DFT results

An O atom (bonded to 3 In and 1 Ga; 3.90 Å from the defect) at interstitial H (charge -1; as a hydroxyl; nearest metals Ga at 2.4 Å, Ga at 2.5 Å, In at 2.7 Å, In at 2.7 Å and Ga at 2.7 Å) in amorphous In-Ga mixed oxide with a molar In-to-Ga ratio of 1:1 was studied in HSE06 on r2SCAN geometries (remark: such values missed their lab check; a learned potential made the glass; metals trap two of the electrons, and in HSE06 such forms are almost never as stable as charge +1; includes a lasting rearrangement of the glass), where its quadrupole coupling C_Q of ¹⁷O equals 2.32 MHz.
Within HSE06 on r2SCAN geometries, an O atom (of a hydroxyl; neighbours Ga at 1.98 Å (which has 4 O), In at 2.32 Å (5 O); H at 0.962 Å; 0.96 Å from the defect) at interstitial H (charge -1; as a hydroxyl; nearest metals Ga at 2.6 Å, In at 2.9 Å, In at 3.0 Å, Ga at 3.8 Å and Zn at 3.8 Å) in InGaZnO4 (amorphous, low density, 4.75 g/cm³) (remark: such values missed their lab check; a learned potential made the glass; metals trap two of the electrons, and in HSE06 such forms are almost never as stable as charge +1) is found to have a quadrupole coupling C_Q of ¹⁷O of -7.87 MHz and a field-gradient asymmetry η of 0.53.
An O atom (bonded to 2 In and 2 Zn; 2.77 Å from the defect) at an O vacancy holding two H (charge 0; as two H on metals; the missing O was bonded to 4 In; nearest metals In at 1.9 Å, In at 2.2 Å, In at 2.4 Å, In at 2.4 Å and Ga at 3.4 Å) in In-Ga-Zn oxide (amorphous, 3:1:2 metal atomic ratio) was studied in LAK on r2SCAN geometries (remark: such values missed their lab check; a learned potential made the glass), where its quadrupole coupling C_Q of ¹⁷O equals -1.72 MHz.
Within HSE06 on r2SCAN geometries, an O atom (bonded to 3 In; to 4 In without the defect; 2.15 Å from the defect) at interstitial H (charge -1; as a hydroxyl; nearest metals In at 2.7 Å, In at 2.9 Å, In at 2.9 Å, In at 3.0 Å and In at 3.2 Å) in In2O3 in the amorphous state (remark: such values missed their lab check; a learned potential made the glass; the structure isn't a minimum in HSE06; it may ionize in a larger cell; metals trap two of the electrons, and in HSE06 such forms are almost never as stable as charge +1; includes a lasting rearrangement of the glass) is found to have a quadrupole coupling C_Q of ¹⁷O of 4.19 MHz.
An O atom (bonded to 2 In, 1 Ga and 1 Zn; 2.57 Å from the defect) at an O vacancy (charge +2; the missing O was bonded to 2 In and 2 Zn; nearest metals In at 2.2 Å, Zn at 2.3 Å, Zn at 2.4 Å, In at 2.5 Å and In at 3.4 Å) in In-Ga-Zn oxide (amorphous, 4:2:3 metal atomic ratio) was studied in HSE06 on r2SCAN geometries (remark: such values missed their lab check; a learned potential made the glass), where its quadrupole coupling C_Q of ¹⁷O equals 3.75 MHz.
Within LAK on r2SCAN geometries, an O atom (bonded to 2 Ga and 2 Zn; 2.92 Å from the defect) at an O vacancy (charge 0; the missing O was bonded to 2 Ga and 1 Zn; nearest metals Zn at 1.5 Å, Ga at 1.6 Å, Ga at 2.3 Å, Ga at 2.5 Å and Ga at 3.4 Å) in amorphous In-Ga-Zn oxide (In:Ga:Zn = 2:1:1) (remark: such values missed their lab check; a learned potential made the glass; the sign means little, as η is near 1) is found to have a quadrupole coupling C_Q of ¹⁷O of -2.21 MHz.
An O atom (bonded to 2 In, 1 Ga and 1 Zn; 3.24 Å from the defect) at an O vacancy (charge +2; the missing O was bonded to 3 In and 1 Ga; nearest metals Ga at 2.1 Å, In at 2.5 Å, In at 2.5 Å, In at 2.6 Å and Zn at 2.8 Å) in In-Ga-Zn oxide (amorphous, 4:1:1 metal atomic ratio) was studied in HSE06 on r2SCAN geometries (remark: such values missed their lab check; a learned potential made the glass; the sign means little, as η is near 1), where its quadrupole coupling C_Q of ¹⁷O equals -2.56 MHz.
An O atom (bonded to 1 In and 2 Zn at 1.91 to 2.09 Å) in amorphous In-Zn mixed oxide with a molar In-to-Zn ratio of 1:1 (quenched, defect-free, sample ID 2) was studied in HSE06 on r2SCAN geometries (remark: such values missed their lab check; a learned potential made the glass), where its quadrupole coupling C_Q of ¹⁷O equals 3.27 MHz.
Within LAK on r2SCAN geometries, an O atom (bonded to 1 Ga and 2 Zn; 2.96 Å from the defect) at interstitial H (charge -1; as a hydroxyl; nearest metals Ga at 2.5 Å, Ga at 2.6 Å, Ga at 2.6 Å, In at 2.7 Å and Ga at 3.4 Å) in amorphous In-Ga-Zn oxide (In:Ga:Zn = 1:2:1) (remark: such values missed their lab check; a learned potential made the glass; metals trap two of the electrons, and in HSE06 such forms are almost never as stable as charge +1; includes a lasting rearrangement of the glass) is found to have a quadrupole coupling C_Q of ¹⁷O of 4.67 MHz.
An O atom (bonded to 2 In and 2 Zn; to 2 In and 3 Zn without the defect; 3.06 Å from the defect) at interstitial H (charge -1; as a hydroxyl; nearest metals Zn at 2.6 Å, In at 2.6 Å, Zn at 3.0 Å, In at 3.0 Å and In at 3.2 Å) in In-Ga-Zn oxide (amorphous, 5:1:3 metal atomic ratio) was studied in LAK on r2SCAN geometries (remark: such values missed their lab check; a learned potential made the glass; it may ionize in a larger cell; metals trap two of the electrons, and in HSE06 such forms are almost never as stable as charge +1; includes a lasting rearrangement of the glass), where its quadrupole coupling C_Q of ¹⁷O equals -1.62 MHz.